DFT results

When CHf3N3Nb (Amm2) is calculated with LDA (remark: doubtful: it includes the strain energy of another functional's geometry), the E_form is -1.74 eV/atom. We ran LDA on TlSe-type GaInSe2 and found that its E_form is -0.49 eV/atom. We ran r2SCAN+D3(BJ)-ATM on Cl6CsInKLi (P3m1) and found that its E_form is -1.98 eV/atom. We ran PET-MAD-S 1.6 (machine-learned potential) on AsBaBrMg (P4/nmm) and found that its E_form is -1.61 eV/atom.